ScHfZnIn intermetallic in P4mm | optB88-vdW | density of states within about 0.2 eV of the Fermi energy 0.751 states/eV per atom | mean Fermi velocity ⟨vF⟩ 2.433 10⁵ m/s